Computed values

| Compound | Symmetry | System | Functional | Remark | Result |
|---|---|---|---|---|---|
| the reaction CH3NCH* → CH3NC* + H* on Ru/Si-terminated CsCl-type RuSi(110) | - | - | r²SCAN+rVV10//rev-vdW-DF2 | the same calculation in rev-vdW-DF2 missed its lab check | activation energy from the adsorbed reactant 0.90 eV |
| a-InZnO (In:Zn = 1:3) | - | H atom (neighbours Zn at 1.78 Å (which has 3 O), In at 1.90 Å (4 O); nearest O at 2.74 and 2.75 Å) at an O vacancy holding one H (charge +1; as H on metal; the missing O was bonded to 1 In and 3 Zn; nearest metals In at 1.9 Å, Zn at 2.0 Å, Zn at 2.0 Å, Zn at 2.3 Å and Zn at 3.4 Å) | HSE06 on r²SCAN geometries | such values missed their lab check, which had only other elements; a learned potential made the glass; includes a lasting rearrangement of the glass | NQCC C_Q for ²H 0.060 MHz; η$_Q$ 0.20 |
| polar orthorhombic (Pca21) Hf0.5Zr0.5O2 with Sr on 3.12% of the cation sites and compensating vacancies on 1.56% of the O sites | - | (001) film at +3% biaxial strain, one quasi-random Zr16Hf15SrO63 cell | HSE06 on r²SCAN+rVV10 geometries | not checked against measurements | computed electronic band gap (counting any defect levels) 4.97 eV |
| Σ43 (335)[1-10] symmetric tilt grain boundary in rock-salt MgO | - | - | HSE06 | not checked against measurements | separation work 2.42 J/m2 |
| amorphous InGaZnO4 of low density (5.24 g/cm³) | - | O atom (bonded to 4 In; 3.46 Å from the defect) at an O vacancy (charge +2; the missing O was bonded to 1 In and 2 Zn; nearest metals Zn at 2.2 Å, In at 2.4 Å, Zn at 3.0 Å, Ga at 3.1 Å and Ga at 3.2 Å) | HSE06 on r²SCAN geometries | such values missed their lab check; a learned potential made the glass | ¹⁷O quadrupole coupling constant (C_Q) -2.91 MHz |
| In solute at the Σ11 (332)/[1$\bar{1}$0] symmetrical tilt grain boundary of bcc Mo | - | substitutional at a Mo site 2.5 Å from the GB plane, one solute per 0.93 nm² | r²SCAN | this method missed its lab check | energy change on moving the solute from a substitutional site in bulk Mo to the segregation site -0.66 eV |
| vapor-phase conversion of TiBr$_4$ and SiH(CH$_3$)$_3$ into TiHBr$_3$ and SiBr(CH$_3$)$_3$ by exchange of ligands | - | - | ωB97X-D3(BJ) | - | S(TS) − S(separated reactants) at 298 K and 1 bar on the singlet spin surface -165.3 J/(mol K); change in zero-point energy on going from the free reactants to the singlet transition state 3.5 kJ/mol |
| reaction HCl + Ti(OH)$_3$(NHTi(OH)$_3$) → Ti(OH)$_3$(NH$_2$) + TiCl(OH)$_3$ in aqueous solution | - | 1 mol dm⁻³ in pure water, undissociated forms, no explicit solvent | ωB97M-V/SMD//B3LYP-D4 | checked against only a few measurements | ΔG$_{rxn}$ at 25 °C -110.3 kJ/mol; electronic energy of reaction -101.8 kJ/mol |
| rock salt Al0.67Sc0.33N with In on 12.5% of the cation sites | - | stress-free, one quasi-random Al26Sc16In6N48 cell | LDA | the same calculation in r2SCAN+rVV10 missed its lab check | E − E$_{wz}$ 89.7 meV per formula unit |
| BuSH adsorbed on bare Co(0001) | - | molecular adsorption, coverage 1.19 nm⁻² | rev-vdW-DF2 | the same calculation in r2SCAN+rVV10 missed its lab check; at best metastable, as a reacted form is lower in r2SCAN+rVV10 | electronic adsorption energy ΔE$_{ads}$, exothermic negative -1.42 eV |
| reaction Ti(N(CH3)2)2Cl2* → Ti(N(CH3)2)Cl2* + N(CH3)2* on N/Ti-terminated TiN(100) | - | - | rev-vdW-DF2 | this method puts whole depositions too far uphill | ΔE$_{rxn}$ (species adsorbed separately) 1.10 eV |
| a-InGaO (In:Ga = 2:1) | - | O atom (bonded to 1 In and 2 Ga; 3.72 Å from the defect) at interstitial H (charge -1; as a hydroxyl; nearest metals Ga at 2.4 Å, In at 2.6 Å, In at 2.6 Å, Ga at 2.8 Å and In at 2.9 Å) | r²SCAN | such values missed their lab check; a learned potential made the glass; metals trap two of the electrons, and in HSE06 such forms are almost never as stable as charge +1 | ¹⁷O quadrupole coupling constant (C_Q) 5.16 MHz; η$_Q$ 0.47 |
| bare ($\bar{1}$11) surface of monoclinic HfO$_2$ | - | surface O atom (bonded to H and 2 Hf; 0.1 Å above the adsorbate-free surface's top heavy atom) beside reacted HCOOH (split into CHO2 (on Hf) and H (on O)), adsorbate coverage of 0.76 per nm² | r²SCAN ΔSCF on r²SCAN+rVV10 geometries | its lab check passed, but had no case like this; other products may be lower | oxygen 1s ionisation energy referred to the adsorbate-free surface's vacuum level after calibration against a single measured line 537.10 eV; ΔBE(O 1s) vs. the substrate peak 1.61 eV; initial-state O 1s chemical shift referenced to the substrate signal 0.48 eV; O 1s final-state shift vs. the substrate line 1.13 eV |
| V_O defect in the interface region of a-SiO$_2$ on a-InGaZnO$_4$ | - | layer: amorphous InGaZnO$_4$, distance from interface 2: 1.2 Å, bonded atoms: 3 In | TASK | one site in one model; an unsure charge correction; the same calculation in HSE06 missed its lab check | effective electron correlation energy, U_eff, of the defect in charge state 0 1.31 eV |
| Au | No. 225 | migration of a substitutional Hf impurity atom into a neighboring V_Au, jump distance 2.92 Å, fractional displacement (0, 0.5, 0.5) | r²SCAN | not checked against measurements; may depend on the cell's size | migration barrier 1.14 eV |
| Pd2Si | P-62m | Pd vacancy | RPBE + transition-state theory with r²SCAN vibrations | the same calculation in r2SCAN missed its lab check on diffusion in compounds; the vibrations may not be converged with the k-points; the crystal distorts easily, so it may depend on the cell; may be far off, as the crystal is nearly unstable | log10 of the defect diffusion coefficient along the c axis in cm²/s at 300 °C -9.2 |